{"compound": "InSbTe₃", "system": "free-standing 2D crystal, in the BiSbTe₃ lattice", "method": "DFT-PBE", "WF [eV]": 5.2}
{"compound": "WVS4", "system": "sheet", "method": "revPBE", "WF [eV]": 5.8}
{"compound": "MoReS₄", "system": "free-standing 2D crystal", "method": "DFT (LDA)", "WF [eV]": 4.7}
{"compound": "Ta₄MoS₁₀", "system": "free-standing 2D crystal", "method": "DFT-PBE", "WF [eV]": 5.9}
{"compound": "ordered W₀.₅Mo₀.₅Te₂", "system": "free-standing 2D crystal", "method": "DFT-HSE06", "remark": "doubtful: this k-mesh is coarse for a metal", "WF [eV]": 4.6}
{"compound": "Ag3Ga3S2Se4", "system": "sheet", "method": "DFT-PBEsol", "remark": "doubtful", "WF [eV]": 4.5}
{"compound": "TaMoS4", "system": "sheet, on the lattice of TaMoSe4", "method": "DFT-PBEsol", "WF [eV]": 6.1}
{"compound": "SnMoS₂Se₂", "system": "free-standing 2D crystal", "method": "DFT-r2SCAN", "WF [eV]": 6.0}
{"compound": "CdO (cadmium oxide)", "system": "free-standing 2D crystal", "method": "LDA+U", "remark": "doubtful", "WF [eV]": 4.7}
{"compound": "ZrTiSe4", "system": "sheet, -0.5% biaxial strain in its plane", "method": "DFT (LDA)", "WF [eV]": 5.5}
{"compound": "SnGe₂TeS₂Se₃", "system": "free-standing 2D crystal", "method": "DFT-PBEsol", "remark": "doubtful", "WF [eV]": 5.5}
{"compound": "ordered SnS₀.₅Se₁.₅", "system": "free-standing 2D crystal, in the W₂SSe₃ lattice", "method": "DFT-HSE06", "remark": "doubtful: this k-mesh is coarse for a metal", "WF [eV]": 5.6}
{"compound": "MoReS₃Se", "system": "free-standing 2D crystal, +0.75% uniaxial strain along the shortest lattice vector", "method": "DFT-r2SCAN", "remark": "doubtful", "WF [eV]": 4.7}
{"compound": "HfVSe₄", "system": "free-standing 2D crystal", "method": "DFT-PBEsol", "WF [eV]": 5.3}
{"compound": "TlGaSeTe", "system": "sheet", "method": "DFT-PBE", "remark": "doubtful", "WF [eV]": 4.8}
{"compound": "SnSTe", "system": "free-standing 2D crystal", "method": "DFT-r2SCAN", "WF [eV]": 5.3}
{"compound": "HfSeTe", "system": "free-standing 2D crystal, strained +1.5% along both in-plane axes", "method": "DFT-PBEsol", "WF [eV]": 4.8}
{"compound": "SnHgSeTe", "system": "free-standing 2D crystal", "method": "DFT (LDA)", "remark": "doubtful", "WF [eV]": 5.0}
{"compound": "VS2", "system": "sheet", "method": "DFT-PBE", "WF [eV]": 5.9}
{"compound": "AsTaSe₄", "system": "free-standing 2D crystal", "method": "DFT-PBEsol", "remark": "doubtful", "WF [eV]": 5.3}
{"compound": "ordered Hf₀.₇₅Zr₀.₂₅SeTe", "system": "free-standing 2D crystal, strained -1.5% along both in-plane axes", "method": "DFT-PBE", "remark": "doubtful", "WF [eV]": 4.8}
{"compound": "VSe₂ (vanadium diselenide)", "system": "free-standing 2D crystal, +1.5% uniaxial strain along the shortest lattice vector", "method": "DFT-PBEsol", "WF [eV]": 5.1}
{"compound": "GeBiSbS₄", "system": "free-standing 2D crystal, uniaxially strained in-plane by +4%, normal to a shortest lattice vector, remaining dimensions unchanged", "method": "vdW-DF", "remark": "doubtful", "WF [eV]": 6.4}
{"compound": "GeSb₂Se₄", "system": "free-standing 2D crystal, strained +1% along both in-plane axes", "method": "DFT (LDA)", "remark": "doubtful", "WF [eV]": 5.9}
{"compound": "MgCu₂O₃", "system": "free-standing 2D crystal", "method": "DFT (LDA)", "remark": "doubtful", "WF [eV]": 4.8}
{"compound": "C (carbon)", "system": "free-standing 2D crystal", "method": "DFT-r2SCAN", "WF [eV]": 4.3}
{"compound": "CuO", "system": "sheet, on the lattice of SnO", "method": "MS2", "WF [eV]": 4.5}
{"compound": "SrZrTe₆", "system": "free-standing 2D crystal, strained +2.4% along both in-plane axes", "method": "DFT-PBEsol", "remark": "doubtful", "WF [eV]": 4.6}
{"compound": "Re₃S₅Se", "system": "free-standing 2D crystal, in the W₃S₅Se lattice", "method": "PW91", "remark": "doubtful", "WF [eV]": 4.3}
{"compound": "TiSe₂ (titanium diselenide)", "system": "free-standing 2D crystal, in the TiS₂ lattice", "method": "DFT-PBEsol", "WF [eV]": 5.3}
{"compound": "PbGeCTe", "system": "free-standing 2D crystal, strained +1% along both in-plane axes", "method": "DFT-PBEsol", "remark": "doubtful", "WF [eV]": 3.4}
{"compound": "Hf₃VSe₈", "system": "free-standing 2D crystal, strained -0.8% along both in-plane axes", "method": "revPBE", "remark": "doubtful", "WF [eV]": 5.1}